Simulation summary

Calculations on a single Ni adatom at a B step (with a triangular microfacet) of Ir(111) with transition-state theory on PBEsol with r2SCAN+rVV10's prefactor (remark: the same calculation in r2SCAN+rVV10 missed its lab check on barriers) yield a hopping rate per path for step descent at 25 °C of 140000 s⁻¹, a hopping rate per path for step descent at 100 °C of 4.1e+06 s⁻¹, a hopping rate per path for step descent at 250 °C of 2e+08 s⁻¹ and a hopping rate per path for step descent at 400 °C of 1.7e+09 s⁻¹.

Calculations on the reaction CH2C* → CH2* + C* on Al/Cu-terminated η2-CuAl(001) (axes b < c < a) with r2SCAN+rVV10//rev-vdW-DF2 (remark: the same calculation in rev-vdW-DF2 missed its lab check) yield an activation barrier relative to the adsorbed reactant of 2.01 eV.

With LAK with a full core hole on r2SCAN geometries, we obtain for an O atom (neighbours Zn at 1.93 Å (which has 4 O), Zn at 2.11 Å (4 O), In at 2.18 Å (5 O), In at 2.33 Å (5 O); 2.49 Å from the defect) at an O vacancy (charge +2; the missing O was bonded to 1 In and 3 Zn; nearest metals Zn at 2.2 Å, In at 2.3 Å, Zn at 2.5 Å, Zn at 2.5 Å and Zn at 3.4 Å) in non-crystalline In–Ga–Zn oxide with [In]:[Ga]:[Zn] = 3:1:2 (1 eV line broadening, absolute energy scale set by the measured peak of ZnO) (remark: not checked against measurements; a learned potential made the glass) a X-ray absorption cross-section σ at O K-edge peak 1 of 5 of 0.83 Mb, an O K-edge absorption cross section at the 2nd of 5 peaks of 0.88 Mb, an O K-edge NEXAFS cross section at the 3rd of 5 maxima of 0.82 Mb, a peak absorption cross section σ_peak at the oxygen K edge (4th peak out of 5) of 0.51 Mb and a peak absorption cross section σ_peak at the oxygen K edge (5th peak out of 5) of 0.47 Mb.

With hybrid DFT (HSE06), we obtain for Ir on Ti's site in rutile TiO2 [P42/mnm] (charge +2, spin 3/2, about D2h symmetry, nucleus: Ir with 6 O at 1.89 to 1.94 Å, part of the defect and with the most spin) (remark: transition-metal guests' couplings missed their lab check; the orbital term is left out, and may be large; the isotropic part lacks core polarization; in a test radical the isotropic part was over 25% off the all-electron value) an anisotropic ¹⁹³Ir hyperfine constant b (A∥ = a + 2b) of -1.09 MHz.